Computed values

bare Mo(110) versus bare amorphous HfO2, initial uptake of MoO2Cl2 after the inhibitor (dimethylamino)trimethylsilane (100 Pa; a layer with a one-molecule gap in each cell wherever it stays, which leaves bare HfO2 with none), precursor pressure of 10 Pa by transition-state theory on rev-vdW-DF2//r2SCAN+rVV10 (no better than guessing on published processes) (remark: this method missed its lab check on sticking probabilities; first steps on ideal surfaces, not a film's selectivity; one patch of a glass that a learned potential made; this approach missed its lab check on selectivity; uptake on Mo(110) may be too high; uptake on bare HfO2 may be too high) → log10 of the uptake rate on Mo(110) over that on bare HfO2 (250 °C) 0.0, log10 of the uptake rate on Mo(110) over that on bare HfO2 (400 °C) 0.0